DFT results

| Compound | Symmetry | Case | Theory | Remark | Result | measured |
|---|---|---|---|---|---|---|
| orthorhombic CsDyZnTe<sub>3</sub> | Cmcm, No. 63 | - | r2SCAN+rVV10, Reuss's bound at 300 K | - | K<sub>R</sub> (300 K, r2SCAN+rVV10) 20.0 GPa | - |
| orthorhombic Mg<sub>3</sub>MoN<sub>4</sub> | Pmn2<sub>1</sub>, No. 31 | temperature: 300, grain: 20, mass of: Mo, mass: 24.3 | Boltzmann equation in the hybrid HSE06, with Mo's mass set to 24.3 | - | κ<sub>l</sub>,avg (grain size 20 nm, T = 300 K, BTE/HSE06, mass of one species changed) 9.04 W m-1 K-1 | - |
| orthorhombic Hg<sub>2</sub>BeTe<sub>3</sub> | Cmc2<sub>1</sub>, No. 36 | - | HSE06 with spin-orbit coupling, on the junction's k-mesh | - | calculated energy gap E<sub>g</sub> of the crystal forming the junction (spin-orbit interaction included) 0.93 eV | - |
| monoclinic Ga<sub>4</sub>TeSe<sub>3</sub> | Cm, No. 8 | - | r2SCAN+rVV10 | - | B<sub>0</sub> 30 GPa | - |
| Ag3SnTe3 | R-3 | - | r2SCAN+rVV10 | - | G 8 GPa; elastic modulus 19 GPa | - |
| orthorhombic Ni<sub>7</sub>Cu<sub>5</sub> | Pmm2, No. 25 | - | r2SCAN meta-GGA | the magnetic order is undecided | net magnetization 0.00 μ_B/atom | - |
| PtGeSe | Pca21 | - | r2SCAN+rVV10 | - | formation energy from the elements -0.62 eV per atom | - |
| triclinic Bi<sub>6</sub>ZrO<sub>12</sub> | P1, No. 1 | - | HSE06 hybrid DFT | - | net magnetization 0.00 μ_B/atom | - |
| orthorhombic CaTi<sub>2</sub>SnO<sub>6</sub> | Pmc2<sub>1</sub>, No. 26 | - | HSE06 hybrid DFT | - | calculated bandgap energy 2.53 eV | - |
| monoclinic BaSn<sub>2</sub>S<sub>3</sub>(011) slab | P2<sub>1</sub>/m, No. 11 | - | r2SCAN+rVV10 | - | surface energy 0.44 J m-2 | - |
| Fe8Co2Si | C2/m | (10-1) surface | r2SCAN meta-GGA | - | electron work function 4.48 eV | - |
| trigonal BaSb<sub>2</sub>O<sub>6</sub> | P-31m, No. 162 | - | r2SCAN with the gap of HSE06, with independent particles | - | extinction coefficient k of the film at 532 nm 0.00; refractive index n of the film at 532 nm 1.82 | - |
| tetragonal SrCu<sub>9</sub>Zn<sub>2</sub> | I4<sub>1</sub>/amd, No. 141 | - | r2SCAN meta-GGA | - | cell volume per atom 14.0 Å^3/atom | - |
| orthorhombic Mg<sub>2</sub>OSe | Pmmn, No. 59 | - | r2SCAN meta-GGA | - | ε<sub>∞</sub> (r2SCAN) 4.68 | - |
| orthorhombic Ru<sub>3</sub>Al<sub>2</sub>B<sub>2</sub> | Cmmm, No. 65 | - | r2SCAN meta-GGA | - | formation energy from the elements -0.51 eV per atom | - |
| Ag2MgSiTe4 | I-42m, #121 | - | r2SCAN+rVV10 | - | cell volume per atom 30.8 Å^3/atom | - |
| scheelite-type CaZnF<sub>4</sub> | - | - | r2SCAN meta-GGA | - | calculated bandgap energy 6.05 eV | - |
| monoclinic La<sub>3</sub>YSc<sub>4</sub>O<sub>12</sub> | Pm, No. 6 | - | r2SCAN meta-GGA | - | B<sub>0</sub> 170 GPa | - |
| orthorhombic Fe<sub>4</sub>GaAl<sub>3</sub> | Pmmm, No. 47 | - | r2SCAN meta-GGA | - | G 81 GPa; elastic modulus 204 GPa | - |
| rhombohedral YInTe<sub>2</sub> | R-3m, No. 166 | - | r2SCAN, from the elastic constants | - | longitudinal sound velocity v<sub>l</sub> (polycrystalline average) 3.26 km s⁻¹; shear-wave speed in the polycrystal 1.92 km s⁻¹; Debye temperature θ<sub>D</sub> calculated from elastic constants 192 K | - |
| orthorhombic CaLu<sub>2</sub>O<sub>4</sub> | Pnma, No. 62 | temperature: 300, grain: 20 | Boltzmann equation in PET-MAD, on a structure that the potential relaxed and DFT didn't | - | isotropic average of the lattice thermal conductivity κ<sub>l</sub> at room temperature from MLP-based BTE calculations 3.09 W m-1 K-1; lattice thermal conductivity along the most conductive direction at room temperature from the Boltzmann transport equation with a machine-learned potential 5.51 W m-1 K-1; Boltzmann-transport lattice thermal conductivity κ<sub>l</sub> along the poorest-conducting direction at room temperature from a machine-learned force field 1.73 W m-1 K-1; ratio of largest to smallest principal lattice thermal conductivity at room temperature from the phonon Boltzmann equation with a machine-learnt potential 3.18; average isotopically pure lattice thermal conductivity at room temperature (BTE, machine-learning potential) 3.09 W m-1 K-1; mean ratio of phonon linewidth to phonon frequency at room temperature from the Boltzmann equation with MLIP force constants 3.80 % | - |
| hexagonal Sm<sub>3</sub>TiSb<sub>5</sub>(10-10) slab | P6<sub>3</sub>/mcm, No. 193 | - | DFT (PBEsol) | - | electron work function 3.62 eV | - |
| wurtzite-stannite Cu<sub>2</sub>MgSiSe<sub>4</sub> | - | - | r2SCAN's bands fitted to HSE06's (with spin-orbit coupling) | - | bandgap of the input band structure (HSE06 with SOC) 2.07 eV | - |
| full-Heusler Pd<sub>2</sub>HfSn | - | - | r2SCAN, from the Fermi surface | - | ⟨ħω_p⟩ 4.38 eV | - |
| tetragonal VMo<sub>7</sub> | P4/mmm, No. 123 | - | DFT (PBEsol) | - | lowest principal resistivity ρ<sub>min</sub> at room temperature (phonon scattering only) 5.95 μΩ cm; ratio of the largest to the smallest principal resistivity 1.08; phonon-limited electrical resistivity at 77 K from the Ziman formula 0.59 μΩ cm; temperature coefficient of the phonon-limited resistivity at room temperature 0.389 % per K; τ<sub>Drude</sub>(300 K) 14.3 fs; PBEsol plasma energy 7.48 eV | - |
| trigonal Ca<sub>3</sub>N | P-3m1, No. 164 | - | DFT (PBEsol) | - | G 17 GPa; elastic modulus 44 GPa | - |
| orthorhombic TiV<sub>6</sub>Mo<sub>5</sub> | Cmmm, No. 65 | - | r2SCAN+rVV10 | - | density 8.06 g cm⁻³; energy above the lowest-energy combination of other phases 24 meV atom⁻¹; cohesive energy of the solid 5.47 eV per atom; density of states at the Fermi level 0.90 per eV per atom | - |
| TaMo | Pm-3m | - | r2SCAN, Reuss's bound at 300 K | - | bulk modulus (Reuss bound) at room temperature calculated with r²SCAN 233.8 GPa | - |
| GaTi4N3 | P63/mmc | - | r2SCAN meta-GGA | - | density 5.64 g cm⁻³; energy above the lowest-energy combination of other phases -19 meV atom⁻¹; cohesive energy of the solid 6.14 eV per atom; density of states at the Fermi level 0.18 per eV per atom | - |
| AuSb2 | Pa-3 | - | r2SCAN meta-GGA | - | formation energy from the elements -0.06 eV per atom | formation enthalpy = -19.46 kJ/mol, or -0.06723 eV/atom (298 K) |
| hexagonal Ta<sub>2</sub>V<sub>3</sub>Si | P6<sub>3</sub>/mmc, No. 194 | - | the bands' velocities (r2SCAN, with PBEsol's spin-orbit correction) | - | ħω_p (r2SCAN, incl. any SOC correction) 3.23 eV | - |
| monoclinic Pd<sub>5</sub>Ge(011) slab | C2/m, No. 12 | - | r2SCAN+rVV10 | - | electron work function 4.88 eV | - |